Computed values

[HSE06] wurtzite gallium nitride, Ca-S pair (Ca(Ga)–S(N)), total magnetization (μB): 1 for q = +1, 0 for q = 0 (remark: the carrier changes its orbital on the way; from an extrapolated curve; such barriers missed their lab check, and real ones can be far lower): classical capture barrier from the configuration-coordinate curves (hole capture at charge 0) = 0.03 eV
[PBE0-D3(BJ)//ωB97X-D3(BJ)] gaseous Rh(OH)2F4 (remark: the doublet is spin-contaminated, so the true gap may be twice this): energy of the doublet relative to the quartet = 21.0 kJ/mol
[r2SCAN] H-decorated O vacancy near the interface of amorphous HfO2 on amorphous Al2O3, 1.9 Å deep in a-HfO2, measured from interface 1 (remark: one site in one model; the defect moves or rebonds away from this site; a lower structure may be missing; not checked against measurements): binding energy (positive if bound) relative to a free H atom (Fermi level at mid-gap of amorphous HfO2) = 1.38 eV
[r²SCAN+rVV10] Cd-substituted wurtzite ZnS (50% cation-site substitution), σ = 0, Zn24Cd24S48 SQS (one configuration), homogeneous P reversal, wurtzite → h-BN-like → inverted wurtzite: mean travel of the anions relative to the cations = 1.614 Å, effective charge of an anion over its travel = -1.98 e
[r²SCAN + one-dimensional multiphonon theory with HSE06 coupling] sphalerite (zinc sulphide), vanadium on the Zn site, total magnetization (μB): 2 for q = +1, 3 for q = 0 (remark: other routes probably dominate; such values missed their lab check badly, and real capture can be far faster): direct multiphonon capture cross-section at 300 K (hole capture at charge 0) = 1.5e-23 cm²
[PBEsol ΔSCF on r²SCAN geometries] diamond cubic silicon in Fd-3m, Au-Na pair (Au(Si)–Na(i)), charge -2, atom: Si with 3 Si at 2.32 to 2.40 Å, 1 Au at 2.44 Å and 1 Na at 2.76 Å, 2.4 Å from the defect (remark: such values missed their lab check; one k-point can split like atoms by about 0.3 eV; the frozen core may make Si's shifts 10 to 20% too large): core-level Si 2p binding-energy shift (relative to the perfect crystal) = -1.06 eV
[PBE0-D3(BJ) on r²SCAN+rVV10 geometries] amorphous In2O3, one H2O molecule, at one cell's lowest site, centred 1.82 Å from the nearest atom of the undisturbed glass, closest contact H to O 1.30 Å (remark: not checked against measurements; a learned potential made the glass; for the intact gas, which may also react with the glass; a lower site may be missing): solution energy (from the free gas, negative if bound) = -0.15 eV
[RPBE] arsenic dangling bond backed by two gallium atoms in the vicinity of the interface of Al2O3 with arsenic-terminated GaAs(001), 0.7 Å into the GaAs from interface 1, the upper As-terminated (001) face of GaAs against Al2O3, total charge 0, reaction: among the atoms of As• + NH3, a step that breaks As-As, Al-N and N-H and forms As-N, As-H and Al-N (remark: one path at one site in one model; a more direct path may be much lower; not checked against measurements): energy of the transition state relative to the neutral dangling bond alone and NH3 in the gas = 2.68 eV
[PBEsol] α-cristobalite SiO2(101) with 4.9 single silanols per nm², band of the O-H stretch of OH bonded to Hf (the highest in wavenumber of 3 such; one mode per cell) at the reacting site before the step Hf-O-H* + SiMe3(NMe2) → Hf-O-SiMe3* + HNMe2 (earlier: HfCl4 binds at O-H and loses Cl as HCl, then H2O replaces the grafted group's Cl with OH, releasing HCl (three times)), 1.6 nm² cell (remark: not checked against measurements): infrared intensity (per cell, field normal to the surface) = 110 km/mol
[r²SCAN+rVV10//rev-vdW-DF2] CH3CNCH3* → CH3CNCH2* + H* on Al/Cu-terminated θ-CuAl2(101) (remark: not checked against measurements): reaction energy (each species adsorbed separately) = 0.28 eV
[RPBE//rev-vdW-DF2] the reaction cyclo[CCCHCHCHCH]* → CCHCHCHCHC* on Si/Ti-terminated C54-TiSi2(131) (axes a < b < c) (remark: a much lower path may exist): activation barrier from the adsorbed reactant = 1.43 eV
[HSE06 ΔSCF on r²SCAN+rVV10 geometries] hydroxyl-covered monoclinic ZrO2(-111) with a bridging OH density of 4.5 × 10¹⁴ cm⁻², Hf atom (in C6H17HfN2O; bonded to 2 N and O, and to 2 O of the surface) of the adsorbed product of the step O-Hf(NEtMe)3* + H2O → O-Hf(NEtMe)2(OH)* + HNEtMe (earlier: Hf(NEtMe)4 binds at O-H and loses NEtMe as HNEtMe), adsorbed at a surface density of 0.75 × 10¹⁴ per cm² (remark: its lab check passed, but had no case like this; its calibration, in a metal, may not carry over; the product may have lower forms; less sure for a transition metal in a compound): core-level Hf 4f7/2 binding energy (from the vacuum level of the adsorbate-free surface, calibrated to one measured line) = 20.30 eV
[r2SCAN] amorphous Ga-Zn oxide (Ga:Zn = 1:1), O atom (bonded to 2 Ga and 1 Zn; 3.05 Å from the defect) at an O vacancy (charge 0; the missing O was bonded to 1 Ga and 3 Zn; nearest metals Zn at 1.6 Å, Zn at 1.6 Å, Zn at 1.9 Å, Ga at 2.2 Å and Ga at 3.2 Å) (remark: not checked against measurements; a learned potential made the glass; with the core hole its sign may differ): initial-state O 1s binding-energy shift (relative to its element's mean in the defect-free film) = -0.63 eV, initial-state O 1s binding-energy shift (relative to the same atom without the defect) = 0.21 eV
[r²SCAN+rVV10] initially bare GaAs(110), after adsorbing 3.0 Cl per nm², reaction 1/2 Cl2(g) → Cl(surface), 1.35 nm² cell (remark: this method missed its lab check on metals; a rebuilt layer, which a real surface needn't reach): mean reaction energy (from zero up to this coverage) = -2.04 eV, mean reaction energy (from 1.5 per nm² up to this coverage) = -2.38 eV
[HSE06] HfSiO4 in I41/amd, F on O's site next to Ti on Hf's site, charge -1, spin 1, about Cs symmetry, nucleus: O with 1 Si at 1.60 Å, 1 Ti at 2.11 Å and 1 Hf at 2.13 Å, 2.11 Å from the atom with the most spin: principal ¹⁷O hyperfine value (smallest in size) = 4.95 MHz, principal ¹⁷O hyperfine value (middle in size) = 5.40 MHz, principal ¹⁷O hyperfine value (largest in size) = 5.58 MHz, core-polarization part of the isotropic ¹⁷O hyperfine coupling = 0.23 MHz
[PBEsol] single Ag adatom at an A step (with a square microfacet) of Ir(111) (remark: the same calculation in r2SCAN+rVV10 missed its lab check on metal adatoms): adsorption energy at the step's foot, from the free atom (negative if bound) = -3.643 eV
[rev-vdW-DF2] adsorbed cyclo-CH2CH2CH2CH2CH2 on the (100) surface of rhodium: zero-point energy change on adsorption = -0.08 eV, net Bader charge on the adsorbate = 0.03 e, work function change on adsorption (one adsorbate per 1.16 nm²) = -0.62 eV, highest harmonic wavenumber of the adsorbate = 2999 cm-1
[rev-vdW-DF2] surface reaction RuCl2(CO)2_ads → RuCl(CO)2_ads + Cl_ads on RuAl(110), Al/Ru termination (remark: this method missed its lab check): activation barrier from the adsorbed reactant = 0.26 eV
[r²SCAN with HSE06 band edges] C-type scandia, Pt on the Sc site (Pt(Sc)), 24d site, 6 oxygen neighbours, average distance 2.12 Å, growth conditions that minimize the formation energy, with platinum at 0 eV and scandium at -8.01 eV relative to the pure elements (remark: not checked against measurements): formation energy with Fermi level at valence band top (charge -3) = 12.61 eV, formation energy with Fermi level in mid gap = 1.59 eV
[HSE06-D3(BJ)//r²SCAN+rVV10] AlN(0001) with a mixed 3:1 OH:H2O termination covering all outermost Al atoms, etch step *Al + *OH + HCl(g) + H2O(g) → *Al-Cl + H2O(g) + H2O(g) (HCl turning OH into H2O, with H2O as the proton's relay), supercell cross-section 1.00 nm² (remark: one edge is a state of the slab's back; the polar slab has an unscreened field; the surface is metastable, as it has a lower form): calculated gap of the thin slab with its surface states (before the step) = 4.01 eV, highest occupied level of the slab (before the step, relative to vacuum) = -7.56 eV, lowest unoccupied level of the slab (before the step, relative to vacuum) = -3.55 eV
[RPBE//rev-vdW-DF2] elementary step CH3CH2CH* → CH3CH2C* + H* on the Si-terminated (210) surface of HfSi (cell with b < c < a): activation barrier from the adsorbed reactant = 1.10 eV
[HSE06] IGZO in P2/m, Si-vacancy pair (Si(Ga)–V(In)), cation-ordered, 6-fold O-coordinated In site at a mean 2.19 Å, total moment 1 μB (charge +1) and 2 μB (charge 0), metastable at charges +1 and 0 (remark: the same atoms are lower as another defect; may be a broken-symmetry spin state; one charge is never the lowest (negative U); depends on the cell's size): transition level above valence band (+1/0) = 0.05 eV, transition level below conduction band (+1/0) = 2.97 eV
[RPBE + defect scattering theory] Al3Hf in I4/mmm, single additional Hf atom, on the Al sublattice, displacing the host Al, D0_22 type (remark: not checked against measurements; less reliable, as a host atom has left its site): residual resistivity in the dilute limit (averaged over directions) = 19.1 μΩ cm per at.%
[LAK on r²SCAN geometries] amorphous 1:4:1 indium-gallium-zinc oxide, O atom (bonded to 2 Ga; 3.58 Å from the defect) at interstitial H (charge +1; as a hydroxyl; nearest metals Ga at 2.4 Å, In at 2.7 Å, Ga at 3.0 Å, Zn at 3.1 Å and Ga at 3.4 Å) (remark: such values missed their lab check; a learned potential made the glass): quadrupole coupling C_Q of ¹⁷O = -4.73 MHz
[DD-r²SCAN] alpha-Al2O3 in R-3c, Au on Al's site, net spin 1 μB at charge +1 and 2 μB at charge 0 (remark: from an extrapolated curve; such barriers missed their lab check, and real ones can be far lower): classical capture barrier from the configuration-coordinate curves (hole capture at charge 0) = 0.62 eV
[r²SCAN+rVV10] one H atom on free-standing monolayer h-BN with a six-atom hole (one ring) whose 6 rim atoms each carry one H, activated complex for permeation (remark: a lower path may be missing; changing places with one of the sheet's atoms may be far easier; changing places with one of the sheet's atoms is probably far easier): distance from the sheet's mid-plane = 0.03 Å, Bader charge of H = -0.03 e, magnetic moment in the PAW sphere of H = 0.35 μB, shortest distance from the guest H to the sheet's H = 1.70 Å, largest displacement of an atom of the sheet = 0.40 Å, deformation energy of the sheet = 0.02 eV
[ωB97M-V/C-PCM//B3LYP-D4] attack by H2O2, with retention of its O–O bond, that ruptures the Hf–O bond of a Hf(OH)F2-OHf(OH)3 cluster representing HfO2 in aqueous medium, extra explicit waters: 3, etchant: 1 M, path: new group binds to the metal first (remark: this method missed its lab check; includes the metal's uptake of water; the metal may hold too few waters; forms with a further bridge, which can be much lower, were left out): Gibbs energy of the reactant complex relative to the separated reactants (25 °C) = -145.6 kJ/mol, Gibbs energy of the first transition state relative to the separated reactants (Hf-O forms, 25 °C) = -115.6 kJ/mol, Gibbs energy of the first intermediate relative to the separated reactants (with the bond whole and a new group other than water on the metal, 25 °C) = -170.4 kJ/mol, Gibbs energy of the second intermediate relative to the separated reactants (with the bond whole and a new group other than water on the metal, 25 °C) = -190.8 kJ/mol, Gibbs energy of the third transition state relative to the separated reactants (Hf-O breaks, 25 °C) = -116.6 kJ/mol, Gibbs energy of the product complex relative to the separated reactants (25 °C) = -144.0 kJ/mol
[LDA on r²SCAN+rVV10 geometries] a shorted capacitor of polar (Pca21) Hf0.5Zr0.5O2 (001) between Ti-ended TiN(111) electrodes, 8 cation planes thick, ordered alloy, rock-salt TiN strained to fit the film, abrupt single-domain model, polarization counted from cubic fluorite, with 1/2 O added for each outermost cation at its top interface (remark: not checked against measurements; electrons in the film probably pin an interface's barrier): difference between the polarities in the two interfaces' mean electron barrier (polarized up minus down) = 0.08 eV
[ωB97X-D3(BJ)] gaseous V(OH)(OEt)3⁺, singlet, cation of: triethoxo(hydroxo)vanadium: shortest V-O distance (center to ligand) = 1.684 Å, longest V-O distance (center to ligand) = 1.728 Å, smallest O-V-O angle = 107 degrees, largest O-V-O angle = 112 degrees
[DD-PBE0 on HSE06 geometries] 4H-silicon carbide, Mg-F pair (Mg(Si)–F(i)), 4H polytype, charge 0, spin 1/2, on the quasi-cubic site of Si, about Cs symmetry, nucleus: C with 3 Si at 1.85 to 1.86 Å and 1 Mg at 2.19 Å, with the most spin: isotropic ¹³C hyperfine coupling a = 49.6 MHz, axial ¹³C hyperfine coupling b (A∥ = a + 2b) = 54.4 MHz, net spin on the atom (in its Voronoi cell) = 0.567 electrons
[PBEsol on r²SCAN geometries] titanium in P6_3/mmc, antimony impurity atoms dissolved (remark: the same calculation in r2SCAN missed its lab check on differences between solutes): equilibrium activation energy of diffusion by vacancies, from its most stable site = 2.66 eV
[r²SCAN+rVV10] fluorinated beta-Ga2O3(010), 11.6 F/nm², ligand transfer F* + SiHCl(CH3)2 → H* + SiFCl(CH3)2, which hands H to a top Ga atom (originally bonded to 3 F and 2 O), 1.37 nm^2 surface supercell (remark: not checked against measurements; the surface is metastable, as it has a lower form): energy of the most strongly bound state found (relative to the separated reactants) = -1.73 eV, reaction energy (from the most strongly bound state found to the separated products) = 1.16 eV